Simulation summary

Si [P63/mmc] (hexagonal-diamond structure, in shear on (0001) along [1-100], other stresses relaxed) was studied in GGA-PBEsol (remark: the same calculation in r2SCAN missed its lab check), where its ideal shear strength (first maximum of the true stress) equals 7.70 GPa.
Within r²SCAN, an O vacancy near the interface of amorphous Y2O3 on amorphous SiO2 (3.7 Å into the amorphous Y2O3 from interface 1, at a site bonded to 3 Y) (remark: one site in one model; the same calculation in HSE06 missed its lab check) is found to have a Fermi level above the amorphous Y2O3 VBM at which charge states +1 and 0 have equal formation energy of 3.33 eV.
Within r²SCAN, an aluminum–silicon defect pair (Al(Si)–Si(Hf)) in hafnon (HfSiO4) (most stable configuration of each charge state) (remark: the pair may not be bound; not checked against measurements) is found to have a lowest principal value of the elastic dipole tensor for q = -3, E_F = E_VBM (positive = expansive) of 20.1 eV, an intermediate principal value of the elastic dipole tensor (positive = expansive) for charge state -3, Fermi level at the VBM of 24.1 eV and a largest principal elastic dipole component, q = -3, Fermi level referenced to and set at the VBM (positive sign for lattice dilation) of 34.2 eV.
Within r²SCAN, a fluorine–vacancy defect pair (F(O)–V(Zr)) in ZrSiO4 [I41/amd] (most stable configuration of each charge state) (remark: not checked against measurements) is found to have a lowest principal value of the elastic dipole tensor for q = -3, E_F = E_VBM (positive = expansive) of 9.3 eV, an intermediate principal value of the elastic dipole tensor (positive = expansive) for charge state -3, Fermi level at the VBM of 11.6 eV and a largest principal elastic dipole component, q = -3, Fermi level referenced to and set at the VBM (positive sign for lattice dilation) of 21.4 eV.
Within GGA-PBEsol, diffusion of the Zr(Ta)-V(Ta) complex in θ-TaN (path: the lowest for long-range travel) (remark: a rival form or path lies close; not checked against measurements) is found to have a pressure derivative of the migration barrier, dE_m/dP of 3.0 Å^3, a ∂E_m/∂ε_biax in the (001) plane, tensile strain positive of -205 meV/%, a (∂E_m/∂ε)_min over orientations, uniaxial stress along [100], tension positive of -136 meV/% and a (∂E_m/∂ε)_max over orientations, uniaxial stress along [100], tension positive of 42 meV/%.
Within HSE06-D3(BJ)//r2SCAN+rVV10, the etch step (*Ge)Ge(OH)3 + H2O(g) → *GeH + Ge(OH)4(g) (H2O breaking the last Ge-Ge back bond) on Ge(111) with a single hydrogen atom chemisorbed on each first-layer germanium atom (periodic slab with a lateral area of 1.25 nm²) (remark: not checked against measurements) is found to have a binding energy of the reactant to the surface (negative if bound) of -0.48 eV, an energy of the separated products relative to the separated reactants of 0.56 eV, an E(adsorbed products) − E(separated reactants) of 0.22 eV and an E_des of the gaseous product of 0.33 eV.
F on O's site in alpha-Al2O3 [R-3c] (net spin 0 μB at charge +1 and 1 μB at charge 0) was studied in DD-r2SCAN (remark: one charge is never the lowest (negative U); such values missed their lab check), where its Franck–Condon relaxation energy in charge state +1 after a vertical transition from charge state 0 equals 2.83 eV, its Huang–Rhys factor on the q = +1 potential energy surface, starting from the q = 0 structure equals 47, its effective mode energy in charge state +1, one-dimensional +1/0 configuration coordinate equals 56 meV, its effective mode energy in charge state 0, one-dimensional +1/0 configuration coordinate equals 53 meV and its emission bandwidth at 0 K for hole capture by a center of charge 0 equals 0.93 eV.
gaseous NbCl5(NCMe)⁺ (doublet, cation of: (acetonitrile)pentachloroniobium) was studied in ωB97X-D3(BJ), where its θ_max(Cl–Nb–N) equals 174 °.